When Li<sub>5</sub>ReN<sub>4</sub>(010) (Pmmn) (13.4 Å thick film) is calculated with MS-PBEl, the E<sub>vac</sub> − E<sub>VBM</sub> is 4.0 eV.